| formula | space group | functional | lowest zone-centre optic mode frequency (negative when imaginary) [cm^-1] |
|---|---|---|---|
| NiW2 | Fm-3m | EAM (force field) | 150.5 |